AuPt2H in P3m1
functional: r2SCAN
crystal density: 18.77 g/cm3
cohesive energy E_c: 4.21 eV/atom
DOS at the Fermi level: 0.387 per eV per atom

AlBaLi8 in R-3m
functional: r2SCAN
crystal density: 1.49 g/cm3
cohesive energy E_c: 1.82 eV/atom
DOS at the Fermi level: 0.509 per eV per atom